First-principles data

MnPd14Sb [P4/mmm] by r2SCAN meta-GGA => largest atomic magnetic moment 4.23 μ_B, Js 0.00 T, magnitude of the spin polarization at the Fermi level 0.00 %, energy of the lowest non-ferromagnetic order relative to the ferromagnetic state -5 meV per magnetic atom
chalcopyrite MgSnSb2 by r2SCAN meta-GGA => calculated density 4.61 g/cm³, E_hull (compound itself excluded from the hull) 6 meV/atom, energy of cohesion 2.73 eV atom⁻¹
monoclinic Ga2S3 [Cc] by r2SCAN meta-GGA => magnetic moment per atom 0.0 μB/atom
CaCo2Si3 [I4/mmm] by r2SCAN meta-GGA => formation enthalpy -0.4 eV atom⁻¹
Ac6NpO12 [R-3] by HSE06 hybrid DFT => calculated energy band gap 3.7 eV
V20FeSi4C7 [Cmm2] by r2SCAN meta-GGA => calculated density 6.05 g/cm³, E_hull (compound itself excluded from the hull) 77 meV/atom, energy of cohesion 5.83 eV atom⁻¹, DOS at the Fermi level 0.41 per eV per atom
Mn3Co4Al [Im-3m] by r2SCAN meta-GGA => average formation energy E_f for a vacancy set 2.19 eV
K4MgCl6 [R-3c] by r2SCAN meta-GGA => magnetic moment per atom 0.0 μB/atom